First-principles data

1. rhombohedral Li₂NbBiO₆ in R3: GGA-PBEsol C33 103.1 GPa, C44 16.87 GPa, Poisson's ratio (Voigt–Reuss–Hill average) 0.319, longitudinal acoustic velocity (polycrystalline average) 4.327 km/s, transverse elastic wave velocity in the polycrystal 2.230 km/s, Debye temperature from elastic constants 326.6 K
2. tetragonal Al₂PSb in P4/mmm: WC near-Fermi-level density of states (DOS, window half-width ≈ 0.2 eV) 0.480 states/eV per atom, avg. Fermi velocity v_F 6.114 10⁵ m/s
3. trigonal TiNb₃Al₂C₂ in P3m1, +1.2% biaxial strain in the (0001) plane: GGA-PBEsol (remark: doubtful) strain energy E_s 3.827 meV atom⁻¹
4. cubic Y₄MgZnSe₈ in F4̄3m: vdW-DF calculated band gap 0.9 eV